DFT results

methylated a-SiO2 slab modeling SiOCH, bearing 2.8 Si-CH3 groups and 1.4 OH groups per nm², reaction O-H* + Ru(tmm)(CO)3 → O-Ru(CO)3(tmm·H)* (Ru(tmm)(CO)3 = tricarbonyl(trimethylenemethane)ruthenium) at a full inhibitor layer of (dimethylamino)dimethyl(octyl)silane (bound by SiMe2(nOct)(NMe2) + H* → SiC10H23* + C2H7N; 0.7 per nm²), 1.45 nm² of surface per supercell | ωB97M-V//r2SCAN+rVV10 (remark: not checked against measurements; one patch of a glass that a learned potential made; the slab may have a lower form) | transition-state energy referenced to the reactants at infinite separation 2.15 eV | transition-state energy relative to the adsorbed state 2.74 eV | ΔETS = ETS(with inhibitor) − ETS(without inhibitor), best site on each surface 1.52 eV | energy change of reaction from isolated reactants to adsorbed products 1.09 eV
180° domain wall on (100) in polar orthorhombic (Pca21) HfO2, with the tetragonal pattern reversed and the polar layers in register, strained across the polar axis by 0% along a and +1.5% along b | r2SCAN+rVV10 (remark: not checked against measurements) | σDW 301.7 mJ/m² | DW motion barrier, whole wall one step, O crossing the cation plane 19.1 mJ/m² | field that removes the barrier for the whole wall to move at 0 K (with oxygen crossing the cation plane) 2.5 MV/cm | polarization jump across the wall, with O passing through the cation plane 136.8 μC/cm2 | excess thickness due to the domain wall -5 pm
CH2CHCH2 on CoSi(100) with mixed Co/Si termination, slab area 1.17 × 10⁻¹⁴ cm² per cell | optB88-vdW//rev-vdW-DF2 (remark: not checked against measurements; a forced packing, past saturation) | E_f per adsorbate at 7.7 nm⁻² (average, referenced to CH4(g) and H2(g)) 3.29 eV
h-BN (P63/mmc), C on B's site, with the pure elements as reservoirs | r2SCAN+rVV10 with HSE06 band edges (remark: not checked against measurements) | energy of defect formation with the Fermi level at the gap centre 3.72 eV | thermodynamically stable charge state at EF = E_VBM + Eg/2 1 e